DFT results

We ran PBEsol on TlPF6 (thallium hexafluorophosphate) (space group R-3m, rhombohedral) (-0.8% isotropic strain within the (0001) plane) (remark: without LO-TO splitting) and found that its top zone-centre optical mode is 782 cm^-1. When Na1 Po1 Te1 Y1 (space group R-3m, rhombohedral) is calculated with r2SCAN, the theoretical lowest direct bandgap is 2.272 eV. When Cl1 F2 Rb1 (space group R-3m, rhombohedral) is calculated with PBEsol, the E_f is -1.73 eV atom⁻¹. When Au1 Pd1 Zn1 Zr1 (space group F-43m, cubic) is calculated with TM, the average DOS within approximately ±0.2 eV of the Fermi level is 0.625 states/eV per atom and the mean Fermi velocity ⟨vF⟩ is 4.917 10⁵ m/s. We ran r2SCAN on ordered Cu2SnSTe0.5Se1.5 (space group P1, triclinic) and found that its E_f is -0.31 eV atom⁻¹. We ran HSE06 on ordered Pb2SnSTe1.5Se0.5 (space group C2, monoclinic) (remark: doubtful: the cell and its end members may not have kept one structure) and found that its excess enthalpy over a mechanical mixture of Imm2 Pb2SnSSe2 and Imm2 Pb2SnSTe2 is 6.593 meV per atom. When Ca1 Cs1 P1 (space group P4/nmm, tetragonal) (-1% isotropic strain within the (001) plane) is calculated with r2SCAN, the strain energy per atom is 1.030 meV per atom and the mean biaxial stress (tension positive) is -0.478 GPa. We ran r2SCAN on Ta3NbAsP3 (space group Cm) and found that its atomic volume is 16.2 Å³ per atom.